| formula | space group | functional | remark | calculated band gap [eV] |
|---|---|---|---|---|
| CuMg₃₀NiO₃₂ | P4/mmm | DFT-HSE06 | - | 3.24 |
| Ca₃Mg₂Ga₄ | C2/m | DFT-r2SCAN | - | 0.00 |
| HgFeBrF₄ | C2/m | DFT-HSE06 | - | 3.06 |
| Ti₅RhPt₄ | P4/mmm | DFT-r2SCAN | - | 0.00 |
| RbNaHgF₆ | P312 | DFT-HSE06 | - | 2.58 |
| CeCu6O8Cl | Fm-3m | DFT-r2SCAN | - | 0.00 |
| Li₂ScTiO₄ | Imm2 | DFT-HSE06 | - | 1.84 |
| Fr2EuCl4 | I4/mmm | r2SCAN+rVV10 | - | 0.66 |
| ScPtAu₂ | P4mm | DFT-r2SCAN | - | 0.00 |
| K₂PuW₃O₁₂ | R3̄m | r2SCAN+U | - | 1.79 |
| Cu₃FeSe₄ | Pmn2₁ | DFT-HSE06 | - | 0.00 |
| SrEuZrTiO₆ | F4̄3m | DFT-r2SCAN | - | 0.00 |
| Rb₃SmEr₂S₆ | C2/m | DFT-HSE06 | 4f levels left out | 3.19 |
| Tl₃Co₂Br₈ | P1̄ | DFT-HSE06 | - | 0.00 |
| C₁₃H₁₈O₂ | P1̄ | DFT-HSE06 | - | 5.78 |
| CsLiCeO₃ | Cmcm | DFT-r2SCAN | - | 2.54 |
| Sc₆ZrS₈ | Fm3̄m | DFT-HSE06 | - | 0.00 |
| Re₂P₅ | P1̄ | DFT-r2SCAN | - | 0.65 |
| In2TeSe2 | I41md | GW (G₀W₀@r2SCAN) | - | 2.65 |
| Ni₅SbP | P4/mmm | DFT-HSE06 | - | 0.00 |
| Cu₂MnSnSe₃S | Cm | DFT-HSE06 | - | 0.97 |
| Nb2Mn5AlB2 | P4/mbm | DFT-r2SCAN | - | 0.00 |
| NiPd3As8 | R-3 | DFT-HSE06 | - | 0.00 |
| Na₄Ag₃BaF₁₂ | Im3̄ | DFT-HSE06 | - | 3.11 |
| ZrPtSn | P6₃mc | DFT-HSE06 | - | 0.00 |
| Li4BeBr6 | Cc | r2SCAN+rVV10 | - | 5.47 |
| Ba₂SbO₅ | Pnma | DFT-HSE06 | - | 0.20 |
| Dy3CuSiSe7 | P63 | DFT-r2SCAN | 4f levels left out | 1.90 |
| BaMg4In2 | P42/mnm | DFT-r2SCAN | - | 0.00 |
| Li₅GaO₄ (pentalithium gallate) | Pmmn | DFT-HSE06 | - | 5.77 |
| C12H32Br2CuO10 | P-1 | DFT-HSE06 | - | 3.20 |
| Fr₂KGdCl₆ | Fm3̄m | DFT-HSE06 | - | 6.35 |